Calculated properties

The (001) surface of K5Sr2O2 (P4/mmm) was studied in r2SCAN, where its surface formation energy equals 0.07 J/m2.
the tetragonal SiTe2(101) surface (I-42d, no. 122) was studied in r²SCAN+rVV10 (remark: may be polar), where its surface formation energy equals 0.62 J/m2.
the orthorhombic Nb3CN(100) surface (Fddd, no. 70) was studied in r2SCAN, where its surface formation energy equals 2.02 J/m2.
the orthorhombic BaAg2S2(210) surface (Pnma, no. 62) was studied in r²SCAN+rVV10 (remark: perhaps lowered by a distortion), where its surface formation energy equals 0.69 J/m2.
Within r2SCAN, the rhombohedral LiCo3Ni4Si14(3-1-24) surface (R3, no. 146) (non-spin-polarized) is found to have a surface formation energy of 1.43 J/m2.
Within r2SCAN, the hexagonal LaWB4(0001) surface (P6/mmm, no. 191) is found to have a surface formation energy of 1.38 J/m2.
Within r2SCAN, the hexagonal CoAl3(10-10) surface (P63/mmc, no. 194) (non-spin-polarized) is found to have a surface formation energy of 1.50 J/m2.
Within r2SCAN, the cubic Sr6Sn2N(110) surface (Fm-3m, no. 225) is found to have a surface formation energy of 0.67 J/m2.
Within r²SCAN+rVV10, the orthorhombic HfSn2Se4(100) surface (Pbam, no. 55) is found to have a surface formation energy of 0.21 J/m2.
Within r²SCAN+rVV10, the half-Heusler HfRhBi(100) surface is found to have a surface formation energy of 1.78 J/m2.
Within r²SCAN+rVV10, the (101) surface of MgBe4S5 (P21) is found to have a surface formation energy of 0.73 J/m2.
Within r2SCAN, the orthorhombic Si16BC14N(010) surface (Pmm2, no. 25) is found to have a surface formation energy of 2.93 J/m2.
The (010) surface of Cs3VSe4 (Pnma) was studied in r2SCAN, where its surface formation energy equals 0.18 J/m2.
the tetragonal K2LiVSi2(001) surface (P-4m2, no. 115) was studied in r2SCAN, where its surface formation energy equals 0.12 J/m2.
Within r2SCAN, the cubic Nb12GaGe3(331) surface (Fm-3, no. 202) is found to have a surface formation energy of 2.14 J/m2.
the cubic Ru2NbGe(211) surface (Fm-3m, no. 225) was studied in PBEsol, where its surface formation energy equals 1.71 J/m2.
the monoclinic Cs2BeGeTe4(11-1) surface (C2/c, no. 15) was studied in r²SCAN+rVV10, where its surface formation energy equals 0.27 J/m2.
the tetragonal FeAlGe(105) surface (I4mm, no. 107) was studied in r2SCAN, where its surface formation energy equals 1.35 J/m2.
the triclinic Sr3Ag8TiNb3O13(111) surface (P-1, no. 2) was studied in r²SCAN+rVV10, where its surface formation energy equals 1.24 J/m2.
the hexagonal Na3BaCa3(11-21) surface (P-6m2, no. 187) was studied in r2SCAN, where its surface formation energy equals 0.38 J/m2.
the rhombohedral BiAsTe2S(01-18) surface (R3m, no. 160) was studied in r²SCAN+rVV10, where its surface formation energy equals 0.34 J/m2.
Within r²SCAN+rVV10, the (110) surface of CdIn6As4Se4 (F-43m) (remark: may be polar) is found to have a surface formation energy of 0.63 J/m2.
Within r2SCAN, the trigonal Mg3H4O(0001) surface (P3m1, no. 156) (alternative termination) is found to have a surface formation energy of 0.04 J/m2.
the trigonal LiLuMg12Se13S(0001) surface (P3m1, no. 156) was studied in r²SCAN+rVV10 (remark: may be polar), where its surface formation energy equals 0.40 J/m2.
the tetragonal Au2Be(107) surface (I4/mmm, no. 139) was studied in r2SCAN, where its surface formation energy equals 0.99 J/m2.
the trigonal TiTa2(21-30) surface (P-3m1, no. 164) was studied in r²SCAN+rVV10, where its surface formation energy equals 2.73 J/m2.
The (210) surface of Y2RuB6 (Pbam) was studied in r2SCAN, where its surface formation energy equals 2.68 J/m2.
the cubic TaMoRe2(221) surface (Fm-3m, no. 225) was studied in r2SCAN, where its surface formation energy equals 3.34 J/m2.
Within r2SCAN, the cubic Sr4Re6O19(110) surface (I23, no. 197) is found to have a surface formation energy of 1.02 J/m2.
the orthorhombic Zr2CoNiGeSb(100) surface (I212121, no. 24) (non-spin-polarized) was studied in r2SCAN, where its surface formation energy equals 1.97 J/m2.
Within r²SCAN+rVV10, the (01-18) surface of rhombohedral (S6)(As4O6) (R-3m, no. 166) is found to have a surface formation energy of 0.16 J/m2.
the tetragonal CdAl3Sb4(211) surface (I-42m, no. 121) was studied in r2SCAN, where its surface formation energy equals 0.53 J/m2.